With r2SCAN+rVV10, we obtain for Fr2KTl3Cl6 (No. 38) a formation energy of -1.7 eV/atom.

With DD-RSH-CAM+SOC, we obtain for Zn4SeTe3 (No. 25) a calculated band gap of 2.1 eV.

With HSE06, we obtain for Ta2AuSi (No. 123) (remark: doubtful: the cell is unstable against strain in DFT) an elastic constant C11 of 344.2 GPa, an elastic constant C12 of 136.0 GPa, an elastic constant C13 of 148.1 GPa, an elastic constant C33 of 328.7 GPa and an elastic constant C44 of 101.4 GPa.

With HSE06, we obtain for Ti4MoCu3 (No. 123) (same cell size and shape as Ti4MoRu3) a magnetic moment of 0.3 μB/atom.

Calculations on ScAl3N4 (No. 156) (+1% isotropic strain within the (0001) plane) with LDA yield a calculated band gap of 3.0 eV.

Calculations on HfTaPt4 (No. 47) with r2SCAN yield a volume of 17 Å³/atom.

With r2SCAN+D3(BJ), we obtain for InGaO3 (No. 36) a density of 6.268 g/cm³, a mean distance to the nearest neighbour of 1.909 Å, a lattice constant a of 3.259 Å, a lattice constant b of 14.71 Å, a lattice constant c of 5.140 Å and a mean distance from Ga to its 4 nearest neighbours of 1.869 Å.

With r2SCAN, we obtain for CdZnSe2 (Pmc21) a formation energy of -0.8 eV/atom.